First-principles data

With HSE, we obtain for Y2SeO6 in I-42m, tetragonal an electron band mass of 0.62 m0.